Computed values

Mn3In2Si (Cmmm) | r2SCAN+rVV10 | enthalpy of formation: -0.03 eV atom⁻¹
Zr3TaNb8 (R3m) | DFT-r2SCAN | density of states within about 0.4 eV of the Fermi energy: 1.463 states/eV per atom